Computed values

layered hexagonal phase of AlN with a chromium cation fraction of 4.17%, constrained to stay flat, stress-free, Al<sub>46</sub>Cr<sub>2</sub>N<sub>48</sub> SQS supercell, one configuration by r2SCAN+rVV10 (remark: not checked against measurements) → energy relative to the wurtzite phase 180.0 meV per formula unit
ZB Al<sub>0.75</sub>Sc<sub>0.25</sub>N:Zn,O (8.33% of cations replaced by Zn, 8.33% of anions by O), stress-free, Al<sub>32</sub>Sc<sub>12</sub>Zn<sub>4</sub>N<sub>44</sub>O<sub>4</sub> SQS supercell, one configuration by DFT (LDA) (remark: not checked against measurements) → energy relative to the wurtzite phase 92.0 meV per formula unit
rock salt GaN with Sc on 16.7% of the cation sites, stress-free, one quasi-random Ga40Sc8N48 cell by DFT (r2SCAN) (remark: the same calculation in r2SCAN+rVV10 missed its lab check) → energy relative to the wurtzite phase 656.1 meV per formula unit
Mg/Nb co-doped rocksalt GaN with 25% Mg and 12.5% Nb on the cation sites, stress-free, Ga<sub>30</sub>Mg<sub>12</sub>Nb<sub>6</sub>N<sub>48</sub> SQS supercell, one configuration by DFT (LDA) (remark: the same calculation in r2SCAN+rVV10 missed its lab check) → energy relative to the wurtzite phase 349.3 meV per formula unit
Be-doped zincblende Al<sub>0.67</sub>Sc<sub>0.33</sub>N (12.5% cation substitution) with charge-compensating vacancies on 4.17% of the N sites, stress-free, Al<sub>26</sub>Sc<sub>16</sub>Be<sub>6</sub>N<sub>46</sub> SQS supercell, one configuration by DFT (PBEsol) (remark: not checked against measurements) → energy relative to the wurtzite phase 94.4 meV per formula unit
Y-substituted Al<sub>0.83</sub>Sc<sub>0.17</sub>N in the rocksalt structure (Y cation-site fraction 16.7%), stress-free, Al<sub>32</sub>Sc<sub>8</sub>Y<sub>8</sub>N<sub>48</sub> SQS supercell, one configuration by DFT (PBEsol) (remark: the same calculation in r2SCAN+rVV10 missed its lab check) → energy relative to the wurtzite phase 126.1 meV per formula unit
rock salt AlN with Sc on 27.1% of the cation sites, stress-free, one quasi-random Al35Sc13N48 cell by HSE06 on r2SCAN+rVV10 geometries (remark: the same calculation in r2SCAN+rVV10 missed its lab check) → energy relative to the wurtzite phase 146.7 meV per formula unit
zinc blende Al0.67Sc0.33N with Mg on 18.8% of the cation sites and compensating vacancies on 6.25% of the N sites, stress-free, one quasi-random Al23Sc16Mg9N45 cell by r2SCAN+rVV10 (remark: not checked against measurements) → energy relative to the wurtzite phase 138.7 meV per formula unit
rock salt Al0.75Sc0.25N with Zn on 2.08% of the cation sites and Si on 2.08% of the cation sites, stress-free, one quasi-random Al34Sc12SiZnN48 cell by DFT (PBEsol) (remark: the same calculation in r2SCAN+rVV10 missed its lab check) → energy relative to the wurtzite phase 95.3 meV per formula unit
Ge-substituted Al<sub>0.75</sub>Sc<sub>0.25</sub>N in the rocksalt structure (cation-site occupancy: 12.5% Ge, 4.17% compensating vacancies), stress-free, Al<sub>28</sub>Sc<sub>12</sub>Ge<sub>6</sub>N<sub>48</sub> SQS supercell, one configuration by DFT (LDA) (remark: the same calculation in r2SCAN+rVV10 missed its lab check) → energy relative to the wurtzite phase 84.3 meV per formula unit
Fm3̄m Ga<sub>0.75</sub>Sc<sub>0.25</sub>N with oxygen on 12.5% of its anion sites and charge-compensating vacancies on 4.17% of its cation sites, stress-free, Ga<sub>34</sub>Sc<sub>12</sub>N<sub>42</sub>O<sub>6</sub> SQS supercell, one configuration by HSE06 on r2SCAN+rVV10 geometries (remark: the same calculation in r2SCAN+rVV10 missed its lab check) → energy relative to the wurtzite phase 453.1 meV per formula unit
rock salt Ga0.75Sc0.25N with B on 12.5% of the cation sites, stress-free, one quasi-random Ga30Sc12B6N48 cell by DFT (r2SCAN) (remark: the same calculation in r2SCAN+rVV10 missed its lab check) → energy relative to the wurtzite phase 451.8 meV per formula unit
GaN in the flat-layer P6_3/mmc-type hexagonal structure (planarity imposed), with Zn on 12.5% and Si on 12.5% of cation sites, stress-free, Ga<sub>36</sub>Zn<sub>6</sub>Si<sub>6</sub>N<sub>48</sub> SQS supercell, one configuration by HSE06 on r2SCAN+rVV10 geometries (remark: not checked against measurements) → energy relative to the wurtzite phase 465.5 meV per formula unit
sphalerite-structure AlN:La (25 at.% of cations), stress-free, Al<sub>36</sub>La<sub>12</sub>N<sub>48</sub> SQS supercell, one configuration by DFT (r2SCAN) (remark: not checked against measurements) → energy relative to the wurtzite phase 100.9 meV per formula unit
rock salt Al0.67Sc0.33N with Be on 18.8% of the cation sites and compensating vacancies on 6.25% of the N sites, stress-free, one quasi-random Al23Sc16Be9N45 cell by DFT (PBEsol) (remark: the same calculation in r2SCAN+rVV10 missed its lab check) → energy relative to the wurtzite phase 18.1 meV per formula unit
nonpolar layered hexagonal Al<sub>0.67</sub>Sc<sub>0.33</sub>N with its layers held flat and beryllium substituting for 4.17% of the cations and oxygen for 4.17% of the anions, stress-free, Al<sub>30</sub>Sc<sub>16</sub>Be<sub>2</sub>N<sub>46</sub>O<sub>2</sub> SQS supercell, one configuration by DFT (r2SCAN) (remark: not checked against measurements) → energy relative to the wurtzite phase 99.6 meV per formula unit
layered hexagonal phase of AlN with an yttrium cation fraction of 33.3%, constrained to stay flat, stress-free, Al<sub>32</sub>Y<sub>16</sub>N<sub>48</sub> SQS supercell, one configuration by DFT (LDA) (remark: not checked against measurements) → energy relative to the wurtzite phase 168.4 meV per formula unit
Ge-substituted Al<sub>0.75</sub>Sc<sub>0.25</sub>N in the rocksalt structure (cation-site occupancy: 6.25% Ge, 2.08% compensating vacancies), stress-free, Al<sub>32</sub>Sc<sub>12</sub>Ge<sub>3</sub>N<sub>48</sub> SQS supercell, one configuration by HSE06 on r2SCAN+rVV10 geometries (remark: the same calculation in r2SCAN+rVV10 missed its lab check) → energy relative to the wurtzite phase 188.0 meV per formula unit
Sr-substituted ZnO in the rocksalt structure (Sr cation-site fraction 25%), stress-free, Zn<sub>36</sub>Sr<sub>12</sub>O<sub>48</sub> SQS supercell, one configuration by DFT (LDA) (remark: the same calculation in r2SCAN+rVV10 missed its lab check) → energy relative to the wurtzite phase 149.3 meV per formula unit
layered hexagonal phase of AlN with a lutetium cation fraction of 25%, constrained to stay flat, stress-free, Al<sub>36</sub>Lu<sub>12</sub>N<sub>48</sub> SQS supercell, one configuration by DFT (r2SCAN) (remark: not checked against measurements) → energy relative to the wurtzite phase 201.9 meV per formula unit
Mg-doped zincblende GaN (12.5% cation substitution) with charge-compensating vacancies on 4.17% of the N sites, stress-free, Ga<sub>42</sub>Mg<sub>6</sub>N<sub>46</sub> SQS supercell, one configuration by DFT (r2SCAN) (remark: not checked against measurements) → energy relative to the wurtzite phase 28.8 meV per formula unit
zinc blende ZnO with Li on 4.17% of the cation sites and In on 4.17% of the cation sites, stress-free, one quasi-random Zn44Li2In2O48 cell by r2SCAN+rVV10 (remark: not checked against measurements) → energy relative to the wurtzite phase 27.8 meV per formula unit
zinc blende AlN with B on 8.33% of the cation sites, stress-free, one quasi-random Al44B4N48 cell by DFT (r2SCAN) (remark: not checked against measurements) → energy relative to the wurtzite phase 44.4 meV per formula unit
Gd-substituted Al<sub>0.75</sub>Sc<sub>0.25</sub>N in the rocksalt structure (Gd cation-site fraction 16.7%), stress-free, Al<sub>28</sub>Sc<sub>12</sub>Gd<sub>8</sub>N<sub>48</sub> SQS supercell, one configuration by DFT (PBEsol) (remark: the same calculation in r2SCAN+rVV10 missed its lab check) → energy relative to the wurtzite phase 118.8 meV per formula unit